Relaxed structures from a DFT study of P on Si's site next to Si on Hf's site in HfSiO4 (I41/amd)

They can include metastable forms and reference structures, such as a clean host or a free molecule. Learned potentials proposed many of the starting structures, and made any amorphous part.

A periodic cell (Hf29O120PSi30, net moment 1 μB), relaxed in DD-r2SCAN (26.9% exact exchange):
180
Lattice="9.8282 3.2761 8.9057 3.2761 -9.8282 -8.9057 -3.2761 9.8282 -8.9057" pbc="T T T"
O -0.002 1.206 -15.912
Si 0.005 0.001 -14.843
O 1.201 -3.281 -14.43
O 1.208 -0.003 -13.774
Hf 3.282 0.005 -13.358
Si 0.025 3.282 -13.369
O 3.273 -2.07 -12.94
O 3.251 2.056 -12.925
O 0.015 2.075 -12.296
O 0.014 4.487 -12.294
Si 3.265 -3.274 -11.87
Hf -0.001 0.005 -11.882
Si 3.278 3.275 -11.877
O -2.071 6.551 -11.455
O 2.056 -0.014 -11.449
O 4.48 -0.001 -11.446
O 2.06 -3.27 -10.799
O 4.477 -3.274 -10.805
O 2.078 3.274 -10.794
O 4.496 3.266 -10.813
Si 3.272 -6.549 -10.388
Si 3.264 -0.001 -10.386
Hf 0.014 3.287 -10.401
Hf 6.556 3.269 -10.355
O 6.556 -1.217 -9.976
O -0.019 1.222 -9.979
O 6.546 1.199 -9.992
O -0.003 5.346 -9.974
O 3.266 -7.757 -9.325
O 3.269 -5.34 -9.324
O 3.257 -1.204 -9.312
O 3.25 1.204 -9.315
O 3.285 5.34 -9.34
Hf 3.272 -3.276 -8.901
Si 6.543 -0.004 -8.911
Hf 3.271 3.279 -8.907
Si -0.005 6.552 -8.904
O 1.212 -3.253 -8.475
O 5.354 -3.274 -8.494
O 1.201 3.273 -8.486
O 5.348 3.268 -8.488
O 7.757 3.27 -8.489
O 5.34 -6.568 -7.851
O 1.122 -0.004 -7.812
O 5.331 0.003 -7.845
O 7.753 0.002 -7.843
O -1.217 6.546 -7.838
O 1.199 6.54 -7.834
Hf 3.297 -6.549 -7.42
Si 6.558 -3.278 -7.422
Hf 3.252 -0.001 -7.426
Si -0.006 3.276 -7.419
Si 6.553 3.272 -7.416
Hf 3.279 6.543 -7.432
O 3.282 -4.476 -7.006
O 3.272 -2.062 -7.002
O 3.263 2.06 -7.003
O 9.829 2.067 -7.003
O 3.278 4.467 -7.015
O 6.562 -2.063 -6.364
O 6.552 2.065 -6.352
O 6.558 4.481 -6.356
O 6.533 -4.469 -6.338
O -0.011 2.07 -6.344
O -0.01 4.481 -6.349
O -0.001 8.618 -6.347
Hf 6.607 -6.549 -5.955
Si 3.273 -3.272 -5.935
Hf 6.54 -0.003 -5.932
Si 3.274 3.27 -5.937
Hf 0.005 6.554 -5.934
Hf 6.56 6.557 -5.947
O 4.505 -6.549 -5.535
O 2.054 0.002 -5.523
O 4.467 0.003 -5.526
O 8.621 -0.001 -5.524
O 2.063 6.512 -5.509
O 4.495 6.518 -5.515
O 8.635 6.559 -5.522
O 2.062 -3.272 -4.872
O 4.478 -3.263 -4.865
O 8.632 -3.346 -4.903
O 2.067 3.279 -4.868
O 4.483 3.27 -4.872
O 8.624 3.273 -4.875
O 2.078 9.812 -4.846
Hf 6.544 -3.282 -4.457
Si 3.266 0.003 -4.45
Si 9.826 0.001 -4.451
Hf 6.551 3.279 -4.465
Si 3.281 6.53 -4.458
Hf 0.011 3.282 -4.448
O 6.551 -1.206 -4.052
O 6.564 5.35 -4.051
O 6.52 -5.334 -4.02
O 0.046 1.214 -4.015
O 6.551 1.209 -4.027
O -0.016 5.343 -4.029
O 6.549 7.765 -4.036
O 9.846 -5.393 -3.393
O 3.261 -1.205 -3.386
O 9.834 -1.223 -3.402
O 3.266 1.211 -3.383
O 9.83 1.204 -3.377
O 3.278 5.335 -3.375
O 3.281 7.739 -3.383
Hf 3.279 -3.267 -2.967
Hf 9.83 -3.261 -2.98
Si 6.554 -0.01 -2.961
Hf 3.274 3.272 -2.952
Si 6.556 6.55 -2.983
Hf 3.272 9.789 -2.985
Si 0.014 0.004 -2.95
O 7.767 -3.27 -2.565
O 11.896 -3.283 -2.559
O 5.346 3.316 -2.564
O 7.761 3.316 -2.584
O 5.348 -3.258 -2.55
O 1.207 3.284 -2.546
O 5.34 9.841 -2.547
O 1.212 0.005 -1.876
O 5.335 -0.019 -1.915
O 7.779 -0.038 -1.923
O 5.357 6.539 -1.899
O 7.758 6.559 -1.904
Si 6.56 -3.26 -1.484
Hf 3.296 0.006 -1.471
Hf 9.81 0.002 -1.47
Si 6.559 3.219 -1.523
Hf 3.267 6.533 -1.485
Si 6.551 9.854 -1.487
O 9.831 -4.486 -1.086
O 3.263 -2.071 -1.068
O 9.846 -2.077 -1.083
O 3.318 2.079 -1.053
O 3.28 4.483 -1.067
O 9.753 2.085 -1.037
O 6.601 2.008 -0.522
O 6.562 -2.07 -0.402
O 6.603 4.439 -0.399
O 6.546 8.641 -0.418
O 6.551 11.045 -0.408
Si 9.838 -3.279 -0.007
Hf 0.013 0.011 0.007
Si 3.316 3.289 0.031
Si 9.764 3.309 0.008
Hf 6.555 6.622 -0.041
Hf 6.554 0.042 0.064
O 2.066 0.01 0.434
O 4.471 -0.032 0.41
O 8.641 -0.041 0.404
O 4.502 6.535 0.422
O 8.617 6.558 0.41
O 8.634 -3.287 1.063
O 11.043 -3.278 1.063
O 4.483 3.372 1.125
O 8.509 3.436 1.07
Si 6.783 3.699 1.159
Si 3.283 0.001 1.492
Si 9.824 0.011 1.49
Hf 6.547 9.837 1.497
O 6.645 5.295 1.833
O 6.581 1.099 1.862
O 6.548 7.717 1.887
O 6.547 -1.299 1.961
O 9.836 -1.194 2.561
O 3.294 1.204 2.563
O 9.783 1.23 2.551
Si 6.571 6.501 2.947
Si 6.557 -0.029 2.961
Hf 9.817 3.284 3.022
O 7.785 3.307 3.619
O 5.32 3.297 3.653
O 7.763 6.51 4.025
O 7.754 -0.027 4.063
Hf 9.82 0.001 4.455
P 6.557 3.273 4.484
O 9.863 2.07 4.889
O 6.574 2.099 5.491
O 8.619 3.275 7.005

A periodic cell (Hf29O120PSi30, charge -1), relaxed in DD-r2SCAN (26.9% exact exchange):
180
Lattice="9.8282 3.2761 8.9057 3.2761 -9.8282 -8.9057 -3.2761 9.8282 -8.9057" pbc="T T T"
O -0.013 1.215 -15.901
Si -0.001 -0.001 -14.848
O 1.21 -3.269 -14.418
O 1.205 -0.015 -13.778
Hf 3.276 0.005 -13.365
Si -0.03 3.267 -13.349
O 3.275 -2.065 -12.944
O 3.26 2.06 -12.924
O 0.009 2.045 -12.297
O -0.153 4.424 -12.221
Si 3.274 -3.27 -11.872
Si 3.268 3.281 -11.872
O 2.063 -0.002 -11.46
O 4.481 0.007 -11.463
O 2.068 -3.263 -10.804
O 4.483 -3.268 -10.807
O 2.053 3.298 -10.808
O 4.475 3.278 -10.799
Si 3.286 -6.559 -10.397
Si 3.274 0.009 -10.401
Hf -0.019 3.258 -10.364
Hf 6.555 3.28 -10.39
O 6.54 -1.197 -9.96
O 0.008 1.2 -9.963
O 6.526 1.215 -9.965
O -0.094 5.345 -9.951
O 3.268 -7.761 -9.324
O 3.284 -5.345 -9.343
O 3.279 -1.193 -9.33
O 3.267 1.213 -9.325
O 3.312 5.349 -9.306
Hf 3.27 -3.277 -8.896
Si 6.547 0.012 -8.894
Hf 3.276 3.299 -8.906
Si -0.009 6.57 -8.892
O 1.195 -3.264 -8.487
O 5.345 -3.264 -8.483
O 1.199 3.28 -8.483
O 5.347 3.276 -8.488
O 7.766 3.254 -8.489
O 5.343 -6.576 -7.846
O 1.201 -0.002 -7.81
O 5.344 0.008 -7.812
O 7.765 0.037 -7.84
O -1.208 6.507 -7.801
O 1.207 6.492 -7.827
Hf 3.275 -0.002 -7.459
Hf 3.275 -6.531 -7.424
Si 6.559 -3.274 -7.414
Si -0.005 3.268 -7.41
Si 6.557 3.269 -7.423
Hf 3.275 6.556 -7.436
O 3.258 -4.472 -7.064
O 3.25 -2.038 -7.027
O 3.274 2.071 -6.994
O 9.835 2.069 -7.017
O 3.273 4.488 -7.023
O 6.626 -4.513 -6.4
O 6.615 -2.034 -6.394
O 6.567 4.479 -6.361
O 0.002 8.621 -6.371
O 0.016 2.056 -6.346
O 6.543 2.065 -6.35
O -0.014 4.47 -6.34
Hf 6.549 -6.537 -5.936
Si 3.273 -3.27 -5.949
Hf 6.589 -0.012 -5.925
Si 3.275 3.297 -5.943
Hf 0.001 6.547 -5.94
Hf 6.542 6.551 -5.948
O 4.468 -6.508 -5.496
O 2.112 0.05 -5.473
O 4.44 0.046 -5.474
O 8.631 0.016 -5.52
O 4.475 6.543 -5.528
O 8.608 6.547 -5.524
O 2.064 6.563 -5.516
O 1.951 -3.329 -5.07
O 4.614 -3.299 -5.127
O 2.062 3.339 -4.885
O 4.491 3.343 -4.888
O 8.621 3.261 -4.872
O 2.067 9.835 -4.874
O 8.614 -3.279 -4.845
P 3.277 0.094 -4.464
Hf -0.002 3.277 -4.454
Hf 6.553 3.278 -4.461
Si 3.273 6.574 -4.456
Hf 6.471 -3.282 -4.417
Si 9.835 0.003 -4.446
O 6.59 -5.368 -4.058
O 6.563 -1.185 -4.058
O 6.518 7.729 -4.058
O 0.002 1.193 -4.04
O 6.546 1.215 -4.034
O -0.004 5.348 -4.031
O 6.556 5.331 -4.035
O 3.282 1.342 -3.591
O 9.834 -5.354 -3.383
O 9.846 -1.203 -3.383
O 3.272 -0.981 -3.436
O 9.823 1.208 -3.378
O 3.272 5.374 -3.378
O 3.275 7.775 -3.384
Hf 9.845 -3.277 -2.979
Si 0.012 -0.014 -2.966
Si 6.546 0 -2.97
Hf 3.278 3.341 -2.98
Hf 9.828 3.267 -2.969
Si 6.541 6.539 -2.969
Hf 3.279 9.836 -2.969
Si 3.013 -3.643 -2.839
O 5.504 -3.328 -2.601
O 11.918 -3.285 -2.568
O 1.217 3.272 -2.562
O 5.345 3.28 -2.559
O 7.762 3.278 -2.55
O 7.715 9.61 -2.575
O 7.896 -3.254 -2.459
O 5.32 9.85 -2.527
O 1.218 0.027 -1.901
O 5.34 0.023 -1.902
O 7.757 -0.009 -1.908
O 7.733 6.52 -1.88
O 5.33 6.551 -1.907
Si 6.617 -3.278 -1.49
Hf 3.281 -0.058 -1.466
Hf 9.826 -0.01 -1.478
Si 6.551 3.272 -1.488
Hf 3.268 6.566 -1.467
Si 6.538 9.785 -1.482
O 9.884 -4.497 -1.055
O 9.886 -2.062 -1.054
O 3.272 2.066 -1.127
O 9.831 2.068 -1.057
O 3.27 4.483 -1.063
O 3.247 -1.93 -0.836
O 6.553 -2.07 -0.402
O 6.566 2.066 -0.422
O 6.535 4.474 -0.415
O 6.514 8.605 -0.386
O 6.613 11.017 -0.439
Si 9.848 -3.28 -0.003
Hf 0.012 -0.001 -0.001
Hf 6.546 -0.005 -0.001
Si 3.27 3.246 -0.02
Si 9.827 3.27 0.013
Hf 6.534 6.54 0.011
O 8.613 0.001 0.395
O 2.054 0.084 0.446
O 4.497 0.075 0.444
O 8.61 6.521 0.434
O 4.476 6.555 0.396
O 4.481 3.23 1.045
O 8.629 -3.291 1.054
O 11.042 -3.273 1.078
O 8.614 3.291 1.073
Si 3.275 0.023 1.489
Si 9.808 0.002 1.479
Hf 6.536 3.268 1.476
Hf 6.566 9.82 1.485
O 6.548 -1.204 1.904
O 6.576 1.21 1.903
O 6.529 5.337 1.904
O 6.538 7.753 1.913
O 9.748 -1.222 2.522
O 9.771 1.223 2.529
O 3.27 1.211 2.582
Si 6.559 0.003 2.972
Hf 9.796 3.265 2.984
Si 6.525 6.543 2.981
O 5.348 3.256 3.375
O 7.758 3.279 3.391
O 7.757 0.002 4.047
O 7.763 6.536 4.02
Hf 9.857 -0.029 4.43
Si 6.544 3.273 4.453
O 9.856 2.054 4.872
O 6.544 2.069 5.522
O 8.629 3.253 7.003

A periodic cell (Hf29O120PSi30, charge +1), relaxed in r2SCAN:
180
Lattice="9.8719 3.2906 8.956 3.2906 -9.8719 -8.956 -3.2906 9.8719 -8.956" pbc="T T T"
O -0.001 1.218 -15.997
Si 0.005 0.003 -14.918
O 1.202 -3.286 -14.487
O 1.221 0.013 -13.842
Hf 3.312 0.014 -13.419
Si 0.002 3.416 -13.408
O 3.296 -2.074 -13.008
O 3.301 2.093 -13.018
O 0.004 2.149 -12.366
O 0.001 4.614 -12.313
Si 3.29 -3.291 -11.939
Hf 0.01 0.043 -11.943
Si 3.287 3.311 -11.948
O 2.102 0.011 -11.525
O 4.542 0 -11.516
O -1.772 6.634 -11.506
O 2.073 -3.291 -10.868
O 4.507 -3.29 -10.868
O 2.081 3.296 -10.864
O 4.505 3.31 -10.873
Si 3.265 -6.592 -10.451
Hf 0.004 3.338 -10.487
Hf 6.58 3.292 -10.458
Si 3.317 0.006 -10.444
O 0 5.486 -10.053
O 6.621 -1.208 -10.043
O 0.015 1.245 -10.045
O 6.62 1.21 -10.046
O 3.28 -7.807 -9.372
O 3.28 -5.377 -9.369
O 3.301 -1.209 -9.359
O 3.304 1.219 -9.365
O 3.177 5.375 -9.394
Hf 3.291 -3.297 -9.006
Si 0.009 0.03 -8.963
Si 6.597 0.002 -8.96
Hf 3.284 3.296 -8.967
Si -0.001 6.58 -8.843
O 1.213 -3.294 -8.552
O 5.369 -3.288 -8.55
O 1.213 3.329 -8.542
O 5.362 3.286 -8.546
O 7.793 3.291 -8.544
O 5.359 -6.585 -7.884
O 1.223 0.014 -7.874
O 5.375 0 -7.882
O 7.813 0.012 -7.892
O -1.218 6.578 -7.814
O 1.216 6.574 -7.815
Hf 3.284 -6.61 -7.452
Si 6.599 -3.287 -7.491
Si 0.001 3.301 -7.462
Si 6.575 3.287 -7.467
Hf 3.297 6.575 -7.453
Hf 3.293 0.003 -7.445
O 3.291 -4.477 -7.056
O 3.289 -2.134 -7.059
O 3.28 2.046 -7.031
O 9.869 2.081 -7.044
O 3.298 4.487 -7.042
O 6.63 -4.507 -6.421
O 6.633 -2.069 -6.419
O 0 2.077 -6.391
O 6.572 2.072 -6.389
O -0.005 4.503 -6.366
O 6.577 4.501 -6.39
O 0.007 8.66 -6.373
Hf 6.575 -6.574 -5.972
P 3.29 -3.306 -6.03
Hf 0.001 -0.004 -5.976
Hf 6.574 -0.002 -5.969
Si 3.284 3.269 -5.966
Hf 6.591 6.578 -5.978
Hf -0.002 6.58 -5.914
O 4.497 -6.521 -5.558
O 4.517 6.573 -5.552
O 8.668 6.638 -5.561
O 2.082 -0.14 -5.525
O 4.492 -0.136 -5.528
O 8.642 0.009 -5.549
O 2.086 6.573 -5.534
O 2.054 -3.301 -5.168
O 4.526 -3.297 -5.168
O 8.628 -3.289 -4.884
O 2.072 3.258 -4.882
O 4.494 3.252 -4.883
O 8.66 3.303 -4.889
O 2.107 9.866 -4.878
Hf 6.541 -3.288 -4.547
Si 9.852 0.014 -4.467
Hf -0.026 3.278 -4.475
Hf 6.583 3.289 -4.476
Si 3.308 6.566 -4.471
Si 3.286 -0.223 -4.43
O 6.539 -5.345 -4.071
O 6.539 -1.229 -4.069
O 0.002 1.198 -4.067
O 6.561 1.204 -4.066
O 6.583 5.373 -4.072
O 6.632 7.81 -4.076
O -0.003 5.361 -4.049
O 9.856 -5.364 -3.405
O 9.837 -1.207 -3.395
O 3.284 1.035 -3.385
O 9.86 1.232 -3.393
O 3.299 5.342 -3.401
O 3.32 7.785 -3.396
O 3.289 -1.493 -3.341
Hf 9.81 -3.286 -2.978
Si 0.009 -0.018 -2.99
Si 6.556 -0.011 -2.99
Hf 3.28 3.257 -3.005
Si 6.598 6.592 -2.999
Hf 3.351 9.868 -2.976
O 7.592 -3.29 -2.606
O 11.913 -3.295 -2.567
O 1.195 3.269 -2.571
O 5.358 3.274 -2.572
O 7.793 3.299 -2.574
O 5.568 9.867 -2.606
O 5.061 -3.237 -2.549
Si 3.29 -3.076 -2.439
O 1.224 -0.022 -1.908
O 5.341 -0.019 -1.909
O 7.771 -0.006 -1.917
O 5.381 6.595 -1.926
O 7.802 6.58 -1.914
Si 6.386 -3.281 -1.516
Hf 9.852 0.02 -1.503
Si 6.578 3.29 -1.496
Hf 3.31 6.575 -1.503
Si 6.775 9.879 -1.518
Hf 3.284 0.051 -1.449
O 9.83 -4.499 -1.095
O 9.824 -2.077 -1.092
O 3.278 2.085 -1.09
O 9.882 2.101 -1.08
O 3.283 4.5 -1.09
O 3.288 -2.07 -0.996
O 6.47 -2.077 -0.427
O 6.575 2.074 -0.42
O 6.58 4.507 -0.422
O 6.698 8.665 -0.44
O 6.686 11.085 -0.43
Si 9.849 -3.289 -0.011
Hf 6.575 -0.001 -0.002
Si 3.285 3.301 -0.002
Hf 6.596 6.586 -0.014
Hf 6.576 13.154 -0.001
O 2.077 0.018 0.433
O 4.497 0.019 0.43
O 8.65 0.002 0.383
O 4.514 6.586 0.381
O 8.666 6.624 0.409
O 8.635 -3.304 1.061
O 11.073 -3.293 1.061
O 4.503 3.279 1.066
O 8.662 3.315 1.066
Si 3.289 0.009 1.517
Si 9.858 -0.001 1.465
Hf 6.584 3.293 1.489
Hf 6.572 9.872 1.502
O 6.599 -1.219 1.911
O 6.597 1.211 1.914
O 6.575 5.373 1.907
O 6.555 7.801 1.909
O 9.822 -1.223 2.533
O 9.823 1.217 2.537
O 3.293 1.222 2.588
Si 6.604 -0.004 2.992
Si 6.557 6.585 2.987
O 5.366 3.293 3.4
O 7.8 3.291 3.4
O 7.825 -0.007 4.075
O 7.764 6.587 4.073
Hf 9.912 -0.003 4.408
Si 6.582 3.29 4.474
O 9.902 2.056 4.888
O 6.603 2.074 5.552
O 8.665 3.28 7.043

A periodic cell (Hf29O120PSi30, net moment 1 μB), relaxed in r2SCAN:
180
Lattice="9.8719 3.2906 8.956 3.2906 -9.8719 -8.956 -3.2906 9.8719 -8.956" pbc="T T T"
O 0 1.213 -16.004
Si 0.006 0.001 -14.927
O 1.209 -3.295 -14.514
O 1.217 -0.003 -13.85
Hf 3.297 0.005 -13.432
Si 0.025 3.296 -13.445
O 3.288 -2.078 -13.015
O 3.263 2.063 -12.999
O 0.015 2.082 -12.364
O 0.014 4.509 -12.362
Si 3.28 -3.289 -11.937
Hf 0 0.004 -11.949
Si 3.292 3.29 -11.943
O 2.064 -0.014 -11.515
O 4.502 -0.001 -11.513
O -2.078 6.579 -11.522
O 2.067 -3.285 -10.858
O 4.5 -3.289 -10.864
O 2.084 3.289 -10.852
O 4.517 3.281 -10.872
Hf 0.013 3.301 -10.458
Si 3.287 -6.578 -10.447
Si 3.279 -0.001 -10.445
Hf 6.585 3.284 -10.414
O 6.585 -1.224 -10.034
O -0.02 1.229 -10.038
O 6.576 1.207 -10.05
O -0.002 5.367 -10.033
O 3.283 -7.794 -9.375
O 3.285 -5.362 -9.374
O 3.273 -1.211 -9.363
O 3.265 1.212 -9.366
O 3.3 5.362 -9.391
Hf 3.287 -3.291 -8.952
Si 6.572 -0.004 -8.961
Hf 3.285 3.294 -8.957
Si -0.005 6.582 -8.954
O 1.22 -3.269 -8.525
O 5.375 -3.289 -8.543
O 1.209 3.288 -8.536
O 5.369 3.283 -8.538
O 7.794 3.286 -8.539
O 5.368 -6.596 -7.891
O 1.131 -0.004 -7.856
O 5.353 0.003 -7.887
O 7.79 0.001 -7.885
O -1.224 6.575 -7.881
O 1.207 6.569 -7.877
Hf 3.313 -6.578 -7.462
Si 6.587 -3.293 -7.464
Hf 3.265 -0.001 -7.468
Si -0.006 3.291 -7.461
Si 6.583 3.287 -7.459
Hf 3.294 6.572 -7.474
O 3.292 4.49 -7.056
O 3.297 -4.498 -7.048
O 3.287 -2.07 -7.043
O 3.277 2.067 -7.045
O 9.873 2.074 -7.045
O 6.564 -4.491 -6.372
O 6.59 -2.07 -6.397
O -0.011 2.077 -6.377
O 6.581 2.072 -6.387
O -0.011 4.503 -6.383
O 6.588 4.503 -6.39
O 0 8.655 -6.381
Hf 6.634 -6.578 -5.985
Si 3.288 -3.286 -5.969
Hf 6.569 -0.003 -5.965
Si 3.288 3.284 -5.971
Hf 0.006 6.583 -5.968
Hf 6.59 6.586 -5.98
O 4.527 -6.579 -5.568
O 2.061 0.002 -5.557
O 4.489 0.003 -5.559
O 8.657 -0.001 -5.557
O 8.672 6.588 -5.556
O 2.071 6.542 -5.542
O 4.517 6.547 -5.548
O 8.668 -3.36 -4.928
O 2.07 -3.287 -4.897
O 4.501 -3.278 -4.891
O 2.074 3.294 -4.894
O 4.504 3.285 -4.899
O 8.661 3.287 -4.901
O 2.086 9.856 -4.872
Hf 6.573 -3.296 -4.481
Si 3.279 0.003 -4.476
Si 9.87 0.001 -4.477
Hf 0.01 3.296 -4.474
Hf 6.581 3.293 -4.492
Si 3.296 6.559 -4.483
O 6.581 -1.213 -4.075
O 6.579 1.216 -4.054
O -0.016 5.365 -4.054
O 6.594 5.371 -4.075
O 6.579 7.801 -4.061
O 6.547 -5.356 -4.044
O 0.047 1.222 -4.04
O 9.887 -5.414 -3.409
O 3.276 -1.212 -3.404
O 9.877 -1.23 -3.419
O 3.279 1.219 -3.401
O 9.874 1.211 -3.395
O 3.293 5.357 -3.392
O 3.296 7.776 -3.401
Hf 3.294 -3.282 -2.983
Hf 9.873 -3.275 -2.998
Si 0.015 0.004 -2.967
Si 6.583 -0.008 -2.978
Hf 3.289 3.286 -2.97
Si 6.585 6.58 -2.999
Hf 3.286 9.832 -3.001
O 5.37 -3.272 -2.566
O 7.804 -3.284 -2.58
O 11.947 -3.297 -2.576
O 1.215 3.299 -2.561
O 5.367 3.326 -2.583
O 7.798 3.326 -2.601
O 5.362 9.884 -2.563
O 1.22 0.005 -1.884
O 5.357 -0.015 -1.923
O 7.814 -0.032 -1.931
O 5.378 6.569 -1.908
O 7.794 6.588 -1.913
Si 6.589 -3.273 -1.491
Hf 3.31 0.006 -1.479
Hf 9.854 0.003 -1.479
Si 6.588 3.235 -1.534
Hf 3.282 6.563 -1.493
Si 6.58 9.896 -1.496
O 9.875 -4.507 -1.094
O 3.279 -2.078 -1.076
O 9.889 -2.083 -1.09
O 3.336 2.086 -1.06
O 3.298 4.505 -1.074
O 9.798 2.091 -1.047
O 6.625 2.025 -0.511
O 6.591 -2.076 -0.402
O 6.627 4.465 -0.407
O 6.575 8.677 -0.418
O 6.58 11.096 -0.409
Si 9.882 -3.293 -0.007
Hf 0.013 0.01 0.007
Si 3.337 3.304 0.031
Si 9.806 3.323 0.009
Hf 6.584 6.65 -0.039
Hf 6.583 0.042 0.065
O 2.074 0.011 0.434
O 4.494 -0.032 0.411
O 8.677 -0.04 0.405
O 4.522 6.566 0.421
O 8.653 6.588 0.41
O 8.671 -3.301 1.072
O 11.095 -3.292 1.071
O 4.515 3.386 1.133
O 8.545 3.445 1.08
Si 6.791 3.696 1.159
Si 3.298 0.001 1.501
Si 9.868 0.011 1.499
Hf 6.576 9.879 1.506
O 6.665 5.317 1.838
O 6.607 1.11 1.869
O 6.577 7.754 1.898
O 6.577 -1.305 1.969
O 9.879 -1.202 2.577
O 3.311 1.213 2.58
O 9.827 1.237 2.568
Si 6.586 -0.027 2.977
Hf 9.858 3.299 3.037
Si 6.598 6.528 2.963
O 7.822 3.317 3.637
O 5.342 3.309 3.667
O 7.798 6.537 4.049
O 7.791 -0.024 4.086
Hf 9.864 0.002 4.481
P 6.585 3.286 4.51
O 9.908 2.076 4.915
O 6.601 2.105 5.527
O 8.656 3.29 7.047

A periodic cell (Hf29O120PSi30, charge -1), relaxed in r2SCAN:
180
Lattice="9.8719 3.2906 8.956 3.2906 -9.8719 -8.956 -3.2906 9.8719 -8.956" pbc="T T T"
O -0.013 1.223 -15.993
O 1.217 -3.284 -14.502
O 1.213 -0.016 -13.854
Hf 3.29 0.005 -13.441
Si -0.028 3.277 -13.426
O 3.29 -2.072 -13.019
O 3.275 2.067 -12.999
O 0.01 2.048 -12.368
O -0.143 4.442 -12.29
Si 3.289 -3.284 -11.94
Si 3.283 3.295 -11.939
O -2.125 6.375 -11.551
O 2.07 -0.003 -11.526
O 4.502 0.007 -11.53
O 2.075 -3.277 -10.863
O 4.505 -3.283 -10.866
O 2.061 3.311 -10.867
O 4.497 3.295 -10.858
Si 3.3 -6.588 -10.456
Si 3.288 0.009 -10.459
Hf -0.018 3.274 -10.422
Hf 6.584 3.295 -10.448
O 6.567 -1.205 -10.017
O 0.008 1.207 -10.021
O 6.553 1.223 -10.023
O -0.087 5.361 -10.002
O 3.283 -7.797 -9.375
O 3.298 -5.367 -9.393
O 3.293 -1.201 -9.38
O 3.282 1.22 -9.375
O 3.322 5.371 -9.358
Hf 3.29 3.313 -8.956
Hf 3.285 -3.291 -8.947
Si 6.575 0.013 -8.945
Si -0.008 6.599 -8.943
O 1.203 -3.278 -8.536
O 5.366 -3.279 -8.533
O 1.208 3.292 -8.532
O 5.368 3.291 -8.537
O 7.802 3.269 -8.539
O 5.365 -6.605 -7.889
O 1.208 -0.001 -7.853
O 5.366 0.009 -7.854
O 7.801 0.037 -7.884
O 1.215 6.526 -7.869
O -1.215 6.541 -7.845
Hf 3.29 -6.561 -7.466
Si 6.588 -3.288 -7.456
Hf 3.29 -0.002 -7.5
Si -0.005 3.282 -7.452
Si 6.586 3.284 -7.465
Hf 3.289 6.586 -7.478
O 3.274 -4.494 -7.103
O 3.265 -2.046 -7.067
O 9.878 2.077 -7.058
O 3.288 4.51 -7.065
O 3.289 2.078 -7.036
O 6.654 -4.534 -6.435
O 6.642 -2.041 -6.428
O 0.016 2.064 -6.379
O 6.572 2.072 -6.383
O -0.014 4.493 -6.375
O 6.596 4.502 -6.395
O 0.002 8.658 -6.404
Hf 6.578 -6.566 -5.97
Si 3.289 -3.284 -5.983
Hf 6.619 -0.012 -5.959
Si 3.29 3.311 -5.977
Si 9.871 3.289 -5.976
Hf 0.001 6.577 -5.974
Hf 6.572 6.58 -5.982
O 8.667 0.016 -5.554
O 4.497 6.572 -5.561
O 8.645 6.577 -5.557
O 4.491 -6.539 -5.531
O 2.119 0.048 -5.506
O 4.462 0.043 -5.507
O 2.071 6.592 -5.55
O 1.962 -3.341 -5.089
O 4.634 -3.313 -5.146
O 8.65 -3.293 -4.871
O 8.657 3.274 -4.898
O 2.069 3.352 -4.911
O 4.513 3.356 -4.914
O 2.074 9.879 -4.901
Si 9.879 0.002 -4.471
P 3.292 0.09 -4.486
Hf -0.003 3.292 -4.479
Hf 6.582 3.292 -4.486
Si 3.288 6.603 -4.482
Hf 6.5 -3.296 -4.443
O 6.618 -5.389 -4.083
O 6.593 -1.193 -4.082
O 0.002 1.201 -4.063
O 6.575 1.222 -4.058
O -0.004 5.369 -4.056
O 6.586 5.353 -4.06
O 6.548 7.766 -4.083
O 3.296 1.344 -3.6
O 3.286 -0.999 -3.454
O 9.877 -5.375 -3.4
O 9.89 -1.211 -3.401
O 9.866 1.215 -3.396
O 3.286 5.395 -3.395
O 3.289 7.811 -3.401
Hf 9.888 -3.292 -2.996
Si 0.011 -0.014 -2.983
Si 6.575 0 -2.986
Hf 9.872 3.281 -2.985
Hf 3.292 3.355 -2.997
Si 6.571 6.569 -2.986
Hf 3.292 9.88 -2.985
Si 3.039 -3.652 -2.864
O 5.521 -3.34 -2.62
O 11.968 -3.299 -2.584
O 1.224 3.287 -2.578
O 5.367 3.294 -2.576
O 7.798 3.292 -2.567
O 7.931 -3.269 -2.475
O 5.336 9.895 -2.54
O 1.225 0.025 -1.91
O 5.361 0.021 -1.911
O 7.793 -0.01 -1.917
O 7.771 6.55 -1.889
O 5.352 6.581 -1.916
Si 6.643 -3.292 -1.501
Hf 3.295 -0.058 -1.475
Hf 9.87 -0.01 -1.487
Si 6.579 3.287 -1.497
Hf 3.283 6.595 -1.476
Si 6.565 9.832 -1.491
O 9.928 -4.519 -1.063
O 9.929 -2.069 -1.062
O 3.286 2.073 -1.134
O 9.874 2.074 -1.064
O 3.285 4.506 -1.071
O 3.265 -1.941 -0.854
O 6.58 -2.078 -0.404
O 6.594 2.073 -0.423
O 6.564 4.497 -0.416
O 6.546 8.642 -0.388
O 6.64 11.07 -0.438
Si 9.891 -3.294 -0.003
Hf 0.012 -0.001 -0.001
Hf 6.575 -0.005 -0.001
Si 3.284 3.262 -0.021
Si 9.87 3.285 0.013
Hf 6.564 6.569 0.011
O 8.65 0 0.396
O 2.061 0.083 0.446
O 4.519 0.074 0.444
O 8.646 6.549 0.436
O 4.498 6.585 0.397
O 8.664 -3.305 1.061
O 11.093 -3.288 1.086
O 4.503 3.245 1.053
O 8.65 3.306 1.081
Si 3.29 0.023 1.498
Si 9.853 0.002 1.487
Hf 6.565 3.283 1.484
Hf 6.595 9.864 1.493
O 6.578 -1.212 1.913
O 6.606 1.218 1.912
O 6.557 5.359 1.913
O 6.567 7.79 1.922
O 9.794 -1.229 2.538
O 9.817 1.232 2.545
O 3.284 1.219 2.598
Si 6.589 0.003 2.989
Hf 9.839 3.28 3.001
Si 6.554 6.573 2.998
O 5.369 3.27 3.392
O 7.794 3.294 3.408
O 7.799 6.566 4.044
O 7.794 0.002 4.072
Hf 9.903 -0.027 4.457
Si 6.572 3.288 4.478
O 9.897 2.062 4.896
O 6.572 2.077 5.555
O 8.665 3.268 7.045
